Simulation summary

Y on Al's site next to a vacancy of Al in α-Al2O3 (R-3c) (charge 0, spin 1/2, about C1 symmetry, nucleus: Al with 6 O at 1.82 to 2.00 Å, 1.87 Å from the atom with the most spin) was studied in r2SCAN on HSE06 geometries (remark: a lower, rearranged state exists; the isotropic part lacks core polarization), where its isotropic component of the aluminum-27 hyperfine interaction equals -22.5 MHz and its ²⁷Al anisotropic hyperfine constant b (A∥ = a + 2b) equals 1.01 MHz.

The H-Y pair (H_{i}–Y_{Al}) in aluminum nitride (AlN) (charge 0, spin 1/2, about Cs symmetry, nucleus: Al with 4 N at 1.87 to 1.89 Å, 4.08 Å from the atom with the most spin) was studied in r2SCAN on HSE06 geometries (remark: this charge is never the stable one; the isotropic part lacks core polarization), where its isotropic component of the aluminum-27 hyperfine interaction equals 15.7 MHz and its ²⁷Al anisotropic hyperfine constant b (A∥ = a + 2b) equals 1.50 MHz.